formula & space group & case & measured & method & remark & result \\
\hline
Mg2Zn3STe4 & R3m & - & - & MS-B86bl & doubtful: it includes the strain energy of another functional's geometry & E_f -0.70 eV per atom \\
C2CrMoNbV & P4mm & - & - & LAK & - & electronic density of states near the Fermi level (within about 0.2 eV) 0.532 states/eV per atom \\
CsF6GeLi & P312 & - & - & optB88-vdW & - & cell volume per atom 16.8 Å^3/atom \\
PF3 & Ama2 & at 1 GPa & - & DD-RSH-CAM & - & calculated smallest direct gap 10.93 eV \\
BeCdSe2 & P-4m2 & -0.5% biaxial strain in the (001) plane & - & B3PW91 & - & calculated E_gap 2.81 eV \\
AlCuNi & Cmcm & - & - & DFT-HSE06 & - & electronic density of states near the Fermi level (within about 0.2 eV) 0.214 states/eV per atom \\
AgHg2InSe4 & I-42m & -1% biaxial strain in the (001) plane & - & DFT-r2SCAN & - & a-axis lattice constant 6.106 Å; c-axis lattice parameter 12.30 Å; mass density 6.805 g/cm³; mean nearest-neighbour (NN) spacing 2.630 Å; shortest Ag nearest-neighbour distance 2.639 Å; distance from silver to the furthest atom in its first coordination sphere 2.639 Å \\
GeHf2 & I4/mcm & +1% uniaxial strain along [110], other dimensions held & - & PET-MAD-S 1.6 (machine-learned potential) & - & lowest ω_opt(Γ) (< 0 if imaginary) 81.62 cm⁻¹ \\
PbMg3TeSSe2 & Cm & - & - & DFT-r2SCAN & - & conduction-band effective mass 0.60 m0 \\
Se3TeZn4 & Cm & - & - & DFT-r2SCAN & - & mean separation ⟨d⟩ between selenium and its 4 closest neighbors 2.477 Å \\
GeSi & P-6m2 & - & Si0.5Ge0.5 (alloy, amorphous): optical gap = 1.45 eV (film, hydrogenated a-Si,Ge:H, about 50 at.% Ge, glow discharge, Tauc plot) & DFT-HSE06 & - & calculated E_gap 0.94 eV \\
BaISe & Immm & - & - & PBEsol+D3(BJ) & - & cell volume per atom 37.2 Å^3/atom \\